triclinic SnZr<sub>2</sub>Hf<sub>2</sub>S<sub>10</sub> (P-1), V<sub>S</sub><sup>×</sup> (next to 2 Hf and 1 Zr), 30 atoms per supercell
functional: r²SCAN+D3(BJ)
theoretical max. energy gap near E<sub>F</sub>: 0.766 eV
theoretical HOMO-LUMO gap: 0.029 eV

Cu4AuSn (C2)
functional: HISS
remark: doubtful
mixing energy relative to Au<sub>5</sub>Sn and Cu<sub>5</sub>Sn in the R32 structure: -36.59 meV per atom

orthorhombic Nb<sub>3</sub>NaO<sub>8</sub> (Ibam)
functional: PBEsol
ΔE<sub>f</sub>: -2.66 eV/atom

La6Sb3As2Te (C2/m), neutral La vacancy (next to 3 As and 3 Sb), 36-atom cell
functional: PBEsol
density of states N(E) averaged over approximately E<sub>F</sub> ± 0.4 eV: 0.287 states/eV per atom

Pd6Zn2B, (111) film, about 9 Å thick (on the ordered crystal's own axes)
functional: HSE06
WF: 4.62 eV

Pd<sub>2</sub>Te<sub>2</sub>SeS, Cl<sub>Se</sub> in a sheet, substituted fraction x = 1/4
functional: rVV10
energy of substitution: -0.51 eV

trigonal CaGeSeO<sub>6</sub> (P312)
functional: HSE06
conduction-band effective mass: 0.54 m0

tetragonal InPt<sub>2</sub>Np<sub>2</sub> (P4/mbm), (100)-oriented surface, d<sub>slab</sub> = 11.4 Å
functional: LDA
WF: 3.50 eV

orthorhombic Pd<sub>2</sub>B (Pnnm)
functional: SG4
density of states N(E) averaged over approximately E<sub>F</sub> ± 0.2 eV: 0.284 states/eV per atom

rhombohedral Ga<sub>4</sub>NiPd<sub>3</sub> (R3)
functional: PET-OMat-S (machine-learned potential)
G<sub>Hill</sub>: 52.69 GPa
Hill-averaged Young's modulus: 139.5 GPa
stiffness matrix element C11: 206.0 GPa
stiffness matrix element C12: 101.1 GPa
stiffness matrix element C13: 92.68 GPa
stiffness matrix element C33: 202.0 GPa

monoclinic RuV<sub>3</sub>CN (C2)
functional: r²SCAN
mean atomic volume: 10.7 A^3/atom

rhombohedral PdPt<sub>2</sub>Co (R-3m)
functional: PBEsol+SOC
density of states N(E) averaged over approximately E<sub>F</sub> ± 0.2 eV: 1.084 states/eV per atom
maximum site-projected spin moment: 1.948 μ_B
largest orbital moment magnitude on any atom: 0.095 μ_B

orthorhombic Ni<sub>2</sub>ZrMg (Amm2), (010)-oriented surface, d<sub>slab</sub> = 6.7 Å
functional: PBEsol+DMFT
theoretical E<sub>g</sub>: 0.00 eV

trigonal Sn<sub>2</sub>HfBa<sub>3</sub>O<sub>9</sub> (P-3m1), vanadium incorporated on the Sn sublattice, substituted fraction x = 1/6
functional: r²SCAN
lattice constant a: 5.833 Å
cell length c: 7.150 Å
mean dopant-site bond length (CN = 6): 1.984 Å
volume change per atom: -1.427 %

orthorhombic VTiO<sub>4</sub> (Imm2), (010)-oriented surface, d<sub>slab</sub> = 3.8 Å
functional: SOGGA
remark: doubtful: it includes the strain energy of another functional's geometry
surface energy γ: 0.53 J/m^2

monoclinic CrTaB<sub>2</sub> (Pm)
functional: TASK
theoretical E<sub>g</sub>: 0.00 eV

Ba2SrCaS4 (P2/m), Se substituting for S (next to 3 Ba, 2 Ca and 1 Sr), 25% Se
functional: HSE06
lattice constant a: 7.593 Å
unit cell dimension b: 4.373 Å
cell length c: 7.617 Å
mean dopant-site bond length (CN = 6): 3.138 Å
volume change per atom: 2.851 %

monoclinic CuAuCs<sub>2</sub>Se<sub>2</sub> (C2/m), (010)-oriented surface, d<sub>slab</sub> = 5.4 Å
functional: PBEsol
surface energy γ: 0.20 J/m^2

Mg4SnSb (P4/mmm), neutral Sb-on-Sn antisite, 48-atom cell
functional: r²SCAN
remark: doubtful
density of states N(E) averaged over approximately E<sub>F</sub> ± 0.4 eV: 0.396 states/eV per atom

Ti2CrIr (P4/mmm), neutral Ir on the Ti site, 32-atom cell
functional: PBEsol
density of states N(E) averaged over approximately E<sub>F</sub> ± 0.4 eV: 0.785 states/eV per atom
spin polarization near the Fermi level: -10.30 %
M<sub>tot</sub> per cell: 2.288 μ_B
maximum site-projected spin moment: 0.409 μ_B

Al5PAsSb3 (Imm2), (010) surface, 8.4 Å film
functional: r²SCAN
E<sub>vac</sub> − E<sub>VBM</sub>: 5.05 eV

orthorhombic SnAl<sub>4</sub>Ag<sub>3</sub>Ba<sub>2</sub> (C222), In<sub>Al</sub> (site 3 of 3), substituted fraction x = 1/12
functional: PBEsol
density of states N(E) averaged over approximately E<sub>F</sub> ± 0.4 eV: 0.539 states/eV per atom

triclinic ZnCrSF<sub>5</sub> (P1), Al<sub>Zn</sub> (4-fold site), substituted fraction x = 1/4
functional: HSE06
theoretical max. energy gap near E<sub>F</sub>: 2.260 eV
theoretical HOMO-LUMO gap: 2.260 eV
M<sub>tot</sub> per cell: 11 μ_B
maximum site-projected spin moment: 2.565 μ_B

CoAlCl6 (C2), sheet, 2 layers
functional: HISS
theoretical direct band gap: 4.302 eV

tetragonal Sn<sub>2</sub>PdMg<sub>2</sub> (I4<sub>1</sub>/amd), (001)-oriented surface, d<sub>slab</sub> = 19.6 Å
functional: N12
surface energy γ: 0.80 J/m^2

K2NbCl6 (P-3m1), (0001) surface, 11.3 Å film
functional: MACE-MPA-0 (machine-learned potential)
surface energy γ: 0.02 J/m^2

monoclinic TiNa<sub>2</sub>O<sub>3</sub> (C2/c), (001)-oriented surface, d<sub>slab</sub> = 10.0 Å
functional: PBEsol
EA: 1.69 eV

tetragonal AgPd<sub>5</sub>Mn<sub>4</sub> (P4/mmm)
functional: PET-OMat-S (machine-learned potential)
remark: not the ground state
stiffness matrix element C11: 123.9 GPa
stiffness matrix element C12: 133.7 GPa
stiffness matrix element C13: 113.7 GPa
stiffness matrix element C33: 139.0 GPa
stiffness matrix element C44: 74.55 GPa

monoclinic Sn<sub>3</sub>NbS<sub>8</sub> (C2/m)
functional: r²SCAN+D3(BJ)
ΔE<sub>f</sub>: -0.72 eV/atom

orthorhombic Y<sub>3</sub>GeTe<sub>2</sub> (Immm), (100)-oriented surface, d<sub>slab</sub> = 4.2 Å
functional: r²SCAN
WF: 3.20 eV

orthorhombic Al<sub>3</sub>Ga<sub>3</sub>As<sub>2</sub>Sb<sub>4</sub> (Pmm2), Si<sub>As</sub>, substituted fraction x = 1/8
functional: r²SCAN+D4
remark: doubtful
energy of substitution: 1.48 eV

hexagonal Co<sub>6</sub>CaSb<sub>4</sub> (P-6m2), V<sub>Co</sub><sup>×</sup> (11-fold site), supercell size: 33 atoms, reference: pure elements
functional: PBEsol
E<sub>form</sub>: 0.27 eV